DFT results

Crystal  Symmetry  Case  Theory  As Bader charge q (ground state) [e]  Δq_Bader(As) relative to the pristine bulk [e]
zinc-blende GaAs  F-43m, #216  arsenic-hydrogen pair (As_Ga–H_i), charge -1, atom: As with 1 H at 1.57 Å and 4 As at 2.57 to 2.96 Å, part of the defect  DFT-r2SCAN  0.45  1.12